Calculated properties

amorphous Ga-Zn oxide (Ga:Zn = 1:5), Zn atom (bonded to 3 O; to 4 O without the defect; 3.60 Å from the defect) at an O vacancy (charge +2; the missing O was bonded to 5 Zn; nearest metals Zn at 2.3 Å, Zn at 2.3 Å, Zn at 2.4 Å, Zn at 2.6 Å and Zn at 2.7 Å) | HSE06 on r2SCAN geometries (remark: such values missed their lab check; a learned potential made the glass; includes a lasting rearrangement of the glass) | QCC C_Q for Zn-67: 53.2 MHz
amorphous In-Zn oxide (In:Zn = 2:1), Zn atom (bonded to 4 O; 3.20 Å from the defect) at interstitial H (charge +1; as a hydroxyl; nearest metals Zn at 2.5 Å, In at 2.6 Å, In at 2.7 Å, In at 3.1 Å and Zn at 3.1 Å) | HSE06 on r2SCAN geometries (remark: such values missed their lab check; a learned potential made the glass; includes a lasting rearrangement of the glass) | QCC C_Q for Zn-67: -23.5 MHz
a-In–Ga–Zn–O with cation ratio In:Ga:Zn = 3:2:1, Zn atom (bonded to 4 O; 2.70 Å from the defect) at interstitial H (charge -1; as H on metal; nearest metals Ga at 1.6 Å, In at 2.3 Å, Zn at 2.7 Å, In at 2.8 Å and In at 3.3 Å) | r²SCAN (remark: such values missed their lab check; a learned potential made the glass; usually not the lowest form at this charge) | QCC C_Q for Zn-67: 25.9 MHz | η (EFG): 0.49
amorphous indium-zinc oxide (1:2 In:Zn), Zn atom (bonded to 4 O; to 5 O without the defect; 2.43 Å from the defect) at an O vacancy holding two H (charge 0; as two H on metals; the missing O was bonded to 2 In and 2 Zn; nearest metals In at 2.1 Å, Zn at 2.2 Å, Zn at 2.4 Å, In at 2.8 Å and Zn at 3.0 Å) | HSE06 on r2SCAN geometries (remark: such values missed their lab check; a learned potential made the glass; includes a lasting rearrangement of the glass) | QCC C_Q for Zn-67: 33.2 MHz
a-In–Ga–Zn–O with cation ratio In:Ga:Zn = 2:1:3, Zn atom (bonded to 4 O; 2.73 Å from the defect) at interstitial H (charge -1; as H on metal; nearest metals Ga at 1.6 Å, In at 1.9 Å, Zn at 2.7 Å, Zn at 3.0 Å and Ga at 3.2 Å) | r²SCAN (remark: such values missed their lab check; a learned potential made the glass; usually not the lowest form at this charge) | QCC C_Q for Zn-67: -11.4 MHz | η (EFG): 0.89
amorphous gallium-zinc oxide (1:2 Ga:Zn), Zn atom (bonded to 3 O and 1 H; to 4 O without the defect; 1.90 Å from the defect) at an O vacancy holding one H (charge +1; as H on metal; the missing O was bonded to 1 Ga and 2 Zn; nearest metals Ga at 1.7 Å, Zn at 2.0 Å, Zn at 2.1 Å, Ga at 3.0 Å and Zn at 3.4 Å) | r²SCAN (remark: such values missed their lab check; a learned potential made the glass) | QCC C_Q for Zn-67: -37.8 MHz | η (EFG): 0.81
amorphous indium-zinc oxide (1:5 In:Zn), Zn atom (bonded to 4 O; 2.88 Å from the defect) at interstitial H (charge -1; as a hydroxyl; nearest metals Zn at 2.4 Å, Zn at 2.5 Å, Zn at 2.7 Å, Zn at 2.8 Å and In at 2.8 Å) | HSE06 on r2SCAN geometries (remark: such values missed their lab check; a learned potential made the glass; it may ionize in a larger cell; metals trap two of the electrons, and in HSE06 such forms are almost never as stable as charge +1; includes a lasting rearrangement of the glass) | QCC C_Q for Zn-67: 18.3 MHz
a-In–Ga–Zn–O with cation ratio In:Ga:Zn = 1:1:2, Zn atom (bonded to 4 O; to 5 O without the defect; 2.40 Å from the defect) at an O vacancy holding one H (charge -1; as H on metal; the missing O was bonded to 1 In, 1 Ga and 1 Zn; nearest metals Ga at 1.7 Å, In at 2.2 Å, Zn at 2.4 Å, Zn at 3.1 Å and Zn at 3.2 Å) | HSE06 on r2SCAN geometries (remark: such values missed their lab check; a learned potential made the glass; it may ionize in a larger cell; metals trap two of the electrons, and in HSE06 such forms are almost never as stable as charge +1) | QCC C_Q for Zn-67: 35.3 MHz
a-In–Ga–Zn–O with cation ratio In:Ga:Zn = 1:3:6, Zn atom (bonded to 4 O; 2.65 Å from the defect) at interstitial H (charge +1; as a hydroxyl; nearest metals Zn at 2.4 Å, Zn at 2.4 Å, Zn at 2.6 Å, Ga at 2.8 Å and Zn at 2.8 Å) | HSE06 on r2SCAN geometries (remark: such values missed their lab check; a learned potential made the glass; includes a lasting rearrangement of the glass) | QCC C_Q for Zn-67: -18.8 MHz
amorphous gallium-zinc oxide (1:1 Ga:Zn), Zn atom (bonded to 4 O at 1.91 to 2.05 Å), defect-free, quenched sample 3 | LAK on r2SCAN geometries (remark: such values missed their lab check; a learned potential made the glass) | QCC C_Q for Zn-67: -23.9 MHz
a-In–Ga–Zn–O with cation ratio In:Ga:Zn = 2:1:1, Zn atom (bonded to 5 O; 3.78 Å from the defect) at an O vacancy (charge 0; the missing O was bonded to 2 In, 1 Ga and 1 Zn; nearest metals Ga at 2.2 Å, Zn at 2.2 Å, In at 2.3 Å, In at 2.6 Å and In at 3.0 Å) | HSE06 on r2SCAN geometries (remark: such values missed their lab check; a learned potential made the glass; includes a lasting rearrangement of the glass; the sign means little, as η is near 1) | QCC C_Q for Zn-67: -26.8 MHz
a-In–Ga–Zn–O with cation ratio In:Ga:Zn = 1:1:4, Zn atom (bonded to 4 O at 1.92 to 1.99 Å), defect-free, quenched sample 6 | LAK on r2SCAN geometries (remark: such values missed their lab check; a learned potential made the glass) | QCC C_Q for Zn-67: 14.6 MHz